Computed values

We ran PBE+D3(BJ) on S at the Se position in HfTeSe (P3m1, No. 156) (1 out of 9) and found that its N(E) within ~0.4 eV of EF is 0.219 states/eV per atom. We ran RPBE on the (111) surface of bcc Fe (Im-3m, No. 229) (slab thickness = 4.8 Å) and found that its net magnetization is 2.58 μ_B/atom. We ran rev-vdW-DF2 on the (0001) surface of Ga (R-3m) (12.3 Å film) and found that its work function Φ is 4.52 eV. When Ga (phase not stated) is measured, the work function is 4.2 eV (polycrystal or average over low-index faces). We ran PBEsol on the (100) surface of hafnium zirconium oxide (HfZrO4) (I-4m2, No. 119) (slab thickness = 8.0 Å) and found that its EA is 2.85 eV. When a neutral Ba vacancy in tetragonal BaTiO3 (P4mm, No. 99) (-1% biaxial (001) strain, 40-atom supercell, elemental reference states) is calculated with PBE, the formation enthalpy is 8.13 eV. We ran PBEsol on Ti4TaNbRu6 intermetallic (Amm2, No. 38) (remark: doubtful) and found that its N(E) within ~0.4 eV of EF is 0.596 states/eV per atom. We ran PBEsol on Ag at the Hf position in titanium hafnium oxide (TiHf2O6) (C222, No. 21) (Ag doping level: 12.5%) and found that its average distance from the dopant site to its 4 nearest neighbors is 1.923 Å and its volume change per atom is -7.192 %. We ran PBEsol on a neutral Ba vacancy in tetragonal BaNi2P4 (28-atom supercell) and found that its average outward displacement of the defect's nearest neighbors is -0.009 Å and its largest atomic shift in the host crystal is 0.093 Å.